Relaxed structures from a DFT study of C on B's site next to interstitial H in BN (F-43m)

They can include metastable forms, forms that only their symmetry keeps from distorting, and reference structures, such as a clean host or a free molecule. Many lattices were held, and may come from another functional. Learned potentials proposed many of the starting structures, and made any amorphous part.

A supercell with the defect (47 B, 1 C, 1 H and 48 N atoms), relaxed in r2SCAN:
97
Lattice="7.2196 -3.6098 3.6098 7.2196 -1.8049 -5.4147 0 9.0245 -1.8049" pbc="T T T"
B 7.225 -1.796 -5.404
B 7.21 1.8 -5.426
B 9.024 3.609 -5.416
B 7.217 5.407 -5.415
B 5.402 7.201 -5.424
N 8.117 -0.906 -4.517
N 6.299 0.887 -4.543
N 9.916 0.906 -4.501
N 8.117 2.702 -4.513
N 6.316 4.497 -4.505
N 9.925 4.507 -4.511
N 4.509 6.307 -4.51
N 8.118 6.311 -4.512
B 7.193 -0.042 -3.654
B 5.363 1.79 -3.665
B 10.834 -3.611 -3.604
B 9.018 -1.803 -3.608
B 10.825 0.007 -3.611
B 9.005 1.817 -3.603
B 12.638 1.799 -3.618
B 7.226 3.592 -3.608
B 10.821 3.603 -3.607
B 5.414 5.406 -3.607
B 9.017 5.405 -3.607
B 3.621 7.221 -3.592
N 8.043 0.856 -2.756
N 6.262 2.634 -2.766
N 11.726 -2.705 -2.716
N 6.298 -0.93 -2.725
N 9.909 -0.889 -2.714
N 13.537 -0.902 -2.712
N 4.499 0.903 -2.727
N 11.732 0.901 -2.712
N 9.916 2.704 -2.692
N 13.535 2.697 -2.71
N 4.525 4.498 -2.704
N 8.121 4.497 -2.692
N 11.727 4.506 -2.717
N 6.318 6.311 -2.706
N 2.768 6.318 -2.644
C 6.994 1.597 -2.022
B 12.624 -3.619 -1.823
B 7.208 -1.816 -1.812
B 10.808 -1.801 -1.82
B 5.369 -0.044 -1.827
B 9.002 0.007 -1.796
B 12.627 -0.003 -1.813
B 3.606 1.808 -1.811
B 10.82 1.803 -1.803
B 1.803 3.616 -1.812
B 5.419 3.594 -1.797
B 3.637 5.415 -1.779
B 7.223 5.404 -1.803
B 1.823 7.233 -1.781
B 9.069 3.65 -1.735
H 7.612 2.218 -1.402
N 6.265 0.852 -0.98
N 9.919 -2.707 -0.912
N 4.508 -0.914 -0.896
N 8.116 -0.902 -0.909
N 11.706 -0.903 -0.928
N 2.716 0.918 -0.895
N 9.915 0.916 -0.902
N 0.903 2.71 -0.907
N 4.514 2.707 -0.904
N 2.712 4.509 -0.898
N 6.339 4.495 -0.903
N 9.981 4.565 -0.894
N 0.907 6.316 -0.9
N 4.535 6.312 -0.885
N 8.36 2.929 -0.671
B 10.833 -3.597 -0.005
B 5.42 -1.809 0.004
B 9.021 -1.807 -0.003
B 3.612 0.004 0.004
B 7.228 0.006 -0.018
B 10.817 0.003 -0.007
B 1.802 1.811 0.001
B 5.418 1.817 -0.016
B 9.07 1.869 0.048
B 3.605 3.612 0.006
B 7.292 3.65 0.044
B 5.427 5.405 0.003
N 8.126 -2.706 0.902
N 2.717 -0.895 0.918
N 6.322 -0.891 0.891
N 9.924 -0.899 0.897
N 4.522 0.908 0.893
N 8.124 0.917 0.891
N 6.337 2.705 0.889
N 4.514 4.506 0.903
N 8.136 4.564 0.956
B 9.04 -3.59 1.82
B 7.222 -1.804 1.799
B 5.415 0.005 1.799
B 7.222 1.807 1.796
N 6.321 -2.71 2.702

A supercell with the defect (47 B, 1 C, 1 H and 48 N atoms), relaxed in HSE06:
97
Lattice="7.2196 -3.6098 3.6098 7.2196 -1.8049 -5.4147 0 9.0245 -1.8049" pbc="T T T"
B 7.224 -1.795 -5.403
B 7.21 1.8 -5.426
B 9.024 3.609 -5.416
B 7.217 5.406 -5.415
B 5.401 7.2 -5.424
N 8.117 -0.905 -4.517
N 6.298 0.887 -4.542
N 9.916 0.906 -4.501
N 8.117 2.702 -4.513
N 6.316 4.497 -4.505
N 9.925 4.507 -4.511
N 4.509 6.307 -4.51
N 8.118 6.311 -4.512
B 7.192 -0.042 -3.654
B 5.364 1.789 -3.665
B 10.833 -3.611 -3.605
B 9.018 -1.803 -3.608
B 10.825 0.007 -3.611
B 9.004 1.815 -3.603
B 12.638 1.798 -3.618
B 7.225 3.591 -3.607
B 10.821 3.602 -3.607
B 5.414 5.406 -3.607
B 9.017 5.405 -3.607
B 3.62 7.221 -3.593
N 8.04 0.857 -2.755
N 6.263 2.632 -2.765
N 11.726 -2.704 -2.716
N 6.298 -0.93 -2.725
N 9.909 -0.889 -2.714
N 13.536 -0.902 -2.712
N 4.5 0.903 -2.727
N 11.732 0.901 -2.711
N 9.916 2.704 -2.692
N 13.535 2.697 -2.709
N 4.525 4.497 -2.704
N 8.122 4.497 -2.692
N 11.727 4.506 -2.717
N 6.318 6.311 -2.706
N 2.768 6.318 -2.644
C 6.995 1.597 -2.021
B 12.623 -3.619 -1.824
B 7.208 -1.816 -1.811
B 10.808 -1.801 -1.82
B 5.369 -0.044 -1.828
B 9.002 0.008 -1.797
B 12.627 -0.003 -1.813
B 3.606 1.808 -1.811
B 10.82 1.803 -1.803
B 1.803 3.616 -1.812
B 5.42 3.593 -1.798
B 3.638 5.414 -1.778
B 7.223 5.404 -1.802
B 1.822 7.232 -1.782
B 9.07 3.652 -1.736
H 7.613 2.218 -1.4
N 6.266 0.853 -0.982
N 9.919 -2.706 -0.913
N 4.508 -0.914 -0.896
N 8.115 -0.902 -0.909
N 11.706 -0.903 -0.928
N 2.716 0.918 -0.895
N 9.915 0.916 -0.902
N 0.903 2.71 -0.907
N 4.513 2.707 -0.904
N 2.712 4.509 -0.898
N 6.339 4.495 -0.903
N 9.981 4.565 -0.894
N 0.906 6.316 -0.9
N 4.535 6.312 -0.884
N 8.362 2.932 -0.669
B 10.834 -3.597 -0.006
B 5.42 -1.809 0.003
B 9.021 -1.806 -0.004
B 3.612 0.004 0.004
B 7.227 0.006 -0.019
B 10.818 0.003 -0.007
B 1.802 1.811 0.001
B 5.419 1.816 -0.017
B 9.072 1.868 0.049
B 3.605 3.612 0.006
B 7.292 3.651 0.045
B 5.428 5.405 0.003
N 8.126 -2.706 0.902
N 2.717 -0.895 0.918
N 6.322 -0.891 0.891
N 9.924 -0.9 0.897
N 4.522 0.908 0.893
N 8.124 0.917 0.891
N 6.336 2.705 0.889
N 4.514 4.506 0.903
N 8.136 4.564 0.957
B 9.04 -3.59 1.819
B 7.222 -1.803 1.799
B 5.415 0.004 1.799
B 7.223 1.807 1.797
N 6.321 -2.71 2.702

A supercell with the defect (47 B, 1 C, 1 H and 48 N atoms), relaxed in PBEsol:
97
Lattice="7.2196 -3.6098 3.6098 7.2196 -1.8049 -5.4147 0 9.0245 -1.8049" pbc="T T T"
B 7.223 -1.795 -5.403
B 7.211 1.8 -5.426
B 9.024 3.608 -5.415
B 7.217 5.406 -5.414
B 5.401 7.201 -5.424
N 8.118 -0.906 -4.518
N 6.3 0.888 -4.542
N 9.916 0.906 -4.501
N 8.117 2.702 -4.513
N 6.316 4.497 -4.504
N 9.926 4.507 -4.512
N 4.509 6.307 -4.509
N 8.118 6.311 -4.512
B 7.193 -0.041 -3.652
B 5.364 1.79 -3.665
B 10.833 -3.612 -3.605
B 9.017 -1.803 -3.608
B 10.825 0.007 -3.611
B 9.005 1.815 -3.601
B 12.638 1.799 -3.617
B 7.224 3.592 -3.605
B 10.822 3.603 -3.607
B 5.414 5.406 -3.607
B 9.017 5.405 -3.608
B 3.619 7.22 -3.593
N 8.044 0.858 -2.753
N 6.264 2.636 -2.764
N 11.726 -2.704 -2.716
N 6.299 -0.93 -2.724
N 9.909 -0.889 -2.715
N 13.537 -0.902 -2.712
N 4.499 0.904 -2.726
N 11.732 0.901 -2.711
N 9.917 2.705 -2.692
N 13.535 2.698 -2.709
N 4.525 4.497 -2.704
N 8.123 4.497 -2.692
N 11.728 4.507 -2.717
N 6.319 6.311 -2.705
N 2.766 6.317 -2.645
C 6.984 1.588 -2.03
B 12.623 -3.618 -1.823
B 7.209 -1.816 -1.811
B 10.807 -1.801 -1.821
B 5.369 -0.044 -1.828
B 9.003 0.01 -1.797
B 12.627 -0.003 -1.812
B 3.606 1.808 -1.811
B 10.821 1.803 -1.803
B 1.803 3.616 -1.811
B 5.421 3.593 -1.799
B 3.638 5.413 -1.778
B 7.223 5.405 -1.802
B 1.822 7.231 -1.782
B 9.071 3.652 -1.743
H 7.62 2.226 -1.393
N 6.267 0.854 -0.978
N 9.919 -2.706 -0.913
N 4.507 -0.916 -0.896
N 8.115 -0.902 -0.909
N 11.705 -0.903 -0.929
N 2.716 0.917 -0.895
N 9.916 0.916 -0.901
N 0.904 2.71 -0.907
N 4.514 2.706 -0.904
N 2.712 4.508 -0.898
N 6.339 4.495 -0.902
N 9.979 4.564 -0.894
N 0.907 6.316 -0.9
N 4.535 6.312 -0.884
N 8.355 2.924 -0.677
B 10.834 -3.596 -0.007
B 5.419 -1.809 0.004
B 9.021 -1.806 -0.004
B 3.611 0.003 0.003
B 7.226 0.008 -0.018
B 10.818 0.003 -0.007
B 1.802 1.81 0.001
B 5.42 1.815 -0.016
B 9.073 1.861 0.05
B 3.605 3.611 0.006
B 7.286 3.651 0.046
B 5.427 5.405 0.003
N 8.126 -2.706 0.902
N 2.717 -0.895 0.917
N 6.322 -0.891 0.891
N 9.924 -0.9 0.897
N 4.522 0.908 0.893
N 8.124 0.917 0.892
N 6.337 2.706 0.889
N 4.514 4.506 0.903
N 8.136 4.562 0.955
B 9.039 -3.591 1.819
B 7.222 -1.803 1.799
B 5.415 0.005 1.799
B 7.223 1.807 1.797
N 6.321 -2.71 2.702

A supercell with the defect (47 B, 1 C, 1 H and 48 N atoms), relaxed in RPBE:
97
Lattice="7.2196 -3.6098 3.6098 7.2196 -1.8049 -5.4147 0 9.0245 -1.8049" pbc="T T T"
B 7.223 -1.795 -5.403
B 7.211 1.8 -5.426
B 9.024 3.608 -5.415
B 7.217 5.407 -5.415
B 5.401 7.201 -5.424
N 8.118 -0.906 -4.517
N 6.299 0.888 -4.542
N 9.916 0.906 -4.501
N 8.117 2.702 -4.513
N 6.316 4.497 -4.505
N 9.925 4.507 -4.512
N 4.508 6.307 -4.509
N 8.118 6.311 -4.512
B 7.193 -0.041 -3.653
B 5.364 1.79 -3.665
B 10.833 -3.612 -3.605
B 9.018 -1.803 -3.608
B 10.825 0.007 -3.611
B 9.006 1.815 -3.602
B 12.638 1.798 -3.618
B 7.225 3.593 -3.606
B 10.822 3.603 -3.607
B 5.414 5.406 -3.607
B 9.017 5.405 -3.607
B 3.619 7.22 -3.593
N 8.046 0.857 -2.755
N 6.263 2.638 -2.765
N 11.726 -2.704 -2.716
N 6.299 -0.93 -2.724
N 9.909 -0.889 -2.714
N 13.537 -0.902 -2.712
N 4.5 0.904 -2.727
N 11.732 0.901 -2.711
N 9.916 2.705 -2.693
N 13.535 2.698 -2.709
N 4.525 4.498 -2.704
N 8.122 4.497 -2.693
N 11.727 4.506 -2.717
N 6.319 6.311 -2.705
N 2.767 6.317 -2.645
C 6.989 1.593 -2.026
B 12.623 -3.618 -1.824
B 7.209 -1.816 -1.811
B 10.808 -1.801 -1.821
B 5.369 -0.044 -1.828
B 9.003 0.009 -1.797
B 12.627 -0.003 -1.813
B 3.606 1.809 -1.811
B 10.82 1.803 -1.803
B 1.803 3.616 -1.812
B 5.42 3.594 -1.798
B 3.638 5.413 -1.778
B 7.223 5.405 -1.802
B 1.822 7.231 -1.782
B 9.07 3.652 -1.741
H 7.615 2.221 -1.398
N 6.266 0.853 -0.976
N 9.919 -2.706 -0.913
N 4.507 -0.915 -0.896
N 8.115 -0.902 -0.909
N 11.705 -0.903 -0.929
N 2.716 0.918 -0.895
N 9.915 0.916 -0.902
N 0.903 2.71 -0.907
N 4.514 2.707 -0.904
N 2.712 4.508 -0.898
N 6.339 4.495 -0.902
N 9.98 4.564 -0.894
N 0.906 6.316 -0.9
N 4.535 6.312 -0.884
N 8.356 2.926 -0.675
B 10.834 -3.596 -0.007
B 5.419 -1.809 0.004
B 9.021 -1.806 -0.004
B 3.611 0.004 0.004
B 7.227 0.007 -0.017
B 10.818 0.003 -0.007
B 1.802 1.811 0.001
B 5.42 1.815 -0.015
B 9.072 1.863 0.049
B 3.605 3.611 0.006
B 7.287 3.651 0.045
B 5.427 5.405 0.003
N 8.126 -2.706 0.902
N 2.717 -0.895 0.918
N 6.322 -0.891 0.892
N 9.924 -0.9 0.897
N 4.522 0.908 0.894
N 8.124 0.916 0.891
N 6.336 2.706 0.889
N 4.514 4.506 0.903
N 8.136 4.562 0.956
B 9.039 -3.591 1.819
B 7.222 -1.803 1.799
B 5.415 0.004 1.799
B 7.223 1.807 1.797
N 6.321 -2.71 2.702
